crystal & space group & theory & shear modulus of elasticity [GPa] & modulus of elasticity in tension [GPa] \\
\hline
Sn$_3$Hf$_5$ & P6$_3$/mcm & r²SCAN & 53 & 139 \\